DFT results

Calculations on a V_Zr[0] center in tetragonal N4 Sc4 Zr1 (space group I4/m, no. 87) (36-atom cell, from the pure elements) with r2SCAN yield a formation energy of 3.16 eV. Calculations on a Hf_Sc center (12-fold site) in tetragonal Au1 Pd2 Sc5 (space group I4/mcm, no. 140) (1 in 20) with r2SCAN+SOC yield a density of states within about 0.4 eV of the Fermi level of 1.026 states/eV per atom. With optB88-vdW, we obtain for WMoGe2 (space group P-6m2) (remark: doubtful: it includes the strain energy of another functional's geometry) a formation energy of 0.23 eV/atom. Calculations on a neutral N interstitial in PtAu15 (space group P-6m2) (32-atom cell, Au-rich) with PBEsol yield a formation energy of 3.70 eV. With r2SCAN+D4, we obtain for monoclinic Ag1 Hg1 Rb1 Se2 (010) (space group C2/m, no. 12) (8.8 Å film) an ionization potential of 4.42 eV. Calculations on monoclinic S3 Sn2 Te1 (space group Pm, no. 6) with MS-PBEl yield a density of states within about 0.4 eV of the Fermi level of 0.165 states/eV per atom. Calculations on a (11-20) film of RuAgCu2 (about 8 Å thick, with Mg for the outermost Ag) with PBEsol yield a mean distance to the nearest neighbour of 2.475 Å, a height between the outermost atoms of 7.153 Å and a distance from a replaced site to the nearest atom of the rest of the film of 2.643 Å. With r2SCAN+SOC, we obtain for a V_Ta[0] center (4-fold site) in tetragonal Ga1 Si2 Ta5 (space group I4/mcm, no. 140) (32-atom cell) a density of states within about 0.4 eV of the Fermi level of 0.348 states/eV per atom. With SOGGA, we obtain for orthorhombic Ga1 Ni1 Yb1 (001) (space group Pnma, no. 62) (11.0 Å film) (remark: doubtful: it includes the strain energy of another functional's geometry) a surface energy of 1.40 J/m2. With r2SCAN, we obtain for a Ni_Co center in tetragonal Co1 Fe5 Mn2 (space group I4/mmm, no. 139) (1 in 4) a density of states within about 0.4 eV of the Fermi level of 0.797 states/eV per atom, a spin polarisation near the Fermi level of -61.20 %, a net spin moment of the cell of 88.3 μB and a largest spin moment on one atom of 3.354 μB. Calculations on a Ba_La center in tetragonal La1 P1 Rh1 (space group I41md, no. 109) (1 in 10) with HSE06 yield a density of states within about 0.4 eV of the Fermi level of 0.417 states/eV per atom. Calculations on monoclinic Cl1 Cu1 In2 Se3 (010) (space group Cm, no. 8) (8.2 Å film) with r2SCAN yield a surface energy of 0.46 J/m2. With HSE06, we obtain for tetragonal Co2 Pt1 (110) (space group I4/mmm, no. 139) (9.3 Å film) (remark: doubtful: it includes the strain energy of another functional's geometry) a surface energy of 1.63 J/m2. With PBEsol, we obtain for a V_Pu[0] center in C15 PuPt2 (24-atom cell, Pt-rich) a formation energy of 0.24 eV. With r2SCAN, we obtain for monoclinic Cr1 Ge2 Li1 O6 (space group C2/c, no. 15) a magnetic moment of 0.30 μB/atom. With optB88-vdW, we obtain for orthorhombic Cd2 Hg1 Te3 (100) (space group Pmn21, no. 31) (9.2 Å film) an ionization potential of 5.28 eV.